DFT results

According to HLE16, Al2BPAs2 [No. 156] (-1% biaxial strain in the (0001) plane) has a calculated energy gap of 0.66 eV.
At the rVV10+SOC level, MnZnSe2 [P-4m2] (remark: not the ground state; doubtful: the gap is so narrow that the bands may be crossed or inverted) shows a calculated energy gap of 0.05 eV.
According to PBEsol, CSi3 [No. 156] has a calculated energy gap of 0.00 eV.
At the DSH level, zinc-blende AlN (+3% biaxial strain in the (001) plane, other dimensions held) shows a calculated energy gap of 5.16 eV. Measurements on unstrained AlN (zincblende, F-43m) find a band gap of 5.34 eV.
According to GFN1-xTB (tight binding), Ge4SiC3 [P3m1] has a calculated energy gap of 0.00 eV.
According to WC, HfZrNi4 [No. 216] has a calculated energy gap of 0.00 eV.
At the DD-PBE0 level, NaSbO2 [No. 15] shows a calculated energy gap of 2.80 eV.
At the HSE06 level, MnP-type PdSi [Pnma] (-2% biaxial strain in the (001) plane) shows a calculated energy gap of 0.00 eV. In experiments on unstrained PdSi (B31, Pnma), the band gap is 0 eV (a metal, no gap).